Calculated properties

We ran HSE06 hybrid DFT on the Ti-Cr-Mo compound Ti2CrMo in P4/mmm, no. 123 and found that its calculated band gap Eg is 0.00 eV.
When the Co-In compound Co2In in C2/m, no. 12 is calculated with DFT (PBEsol), the calculated band gap Eg is 0.00 eV.
We ran WC on cubic monocalcium silicate perovskite in Pm-3m, no. 221 (-3% [001] uniaxial strain) and found that its calculated band gap Eg is 4.09 eV.
We ran HSE06 hybrid DFT on ZnAl3AsSe4 in P1, no. 1 and found that its calculated band gap Eg is 3.29 eV.
When Al5PSb4 in I-4 (at 1.5 GPa) is calculated with r2SCANh, the calculated band gap Eg is 1.88 eV.
When C6H8N2O2 in P2_1/c, no. 14 (at 1.5 GPa) is calculated with r2SCAN+D3(BJ), the calculated band gap Eg is 2.28 eV.
When the niobium germanide Nb5Ge3 in I4/mcm, no. 140 ((100) in-plane biaxial strain of +1%) is calculated with HSE06 hybrid DFT, the calculated band gap Eg is 0.00 eV. When unstrained Nb5Ge3 (I4/mcm) is measured, the band gap is 0 eV (a metal, no gap).
We ran HSE06 hybrid DFT on TiTaAl in P63/mmc and found that its calculated band gap Eg is 0.00 eV.
We ran GW (G0W0 from PBE) on C in Ia-3 and found that its calculated band gap Eg is 3.69 eV. Experimentally, C (diamond, Fd-3m) has a band gap of 5.3 eV (0 K).
When CaGe4O9 in C2, no. 5 ((010) in-plane biaxial strain of -1%) is calculated with GW (G0W0 from r2SCAN), the calculated band gap Eg is 5.86 eV.
We ran HSE06 hybrid DFT on the La-Zn-Al compound La2Zn5Al3 in P-4m2, no. 115 (at 4.5 GPa) and found that its calculated band gap Eg is 0.00 eV.
When InSb (indium(III) antimonide) in Cmcm, no. 63 ((010) in-plane biaxial strain of +0.5%) is calculated with DFT-LDA, the calculated band gap Eg is 0.00 eV. In experiments on unstrained InSb (cubic, F-43m), the band gap is 0.18 eV (300 K).
We ran AM05 on the strontium scandium niobium oxide Sr2ScNbO6 in P4/mcc, no. 124 and found that its calculated band gap Eg is 2.71 eV.
We ran r2SCAN+SOC on the hafnium selenide HfSe in P6_3/mmc, no. 194 and found that its calculated band gap Eg is 0.00 eV.
When C2H4S2 in Pna2_1, no. 33 is calculated with B3LYP, the calculated band gap Eg is 3.54 eV.
When the lead magnesium mercury telluride Pb3MgHg2Te6 in Cmmm, no. 65 (at 8 GPa) is calculated with DFT (PBEsol), the calculated band gap Eg is 0.00 eV.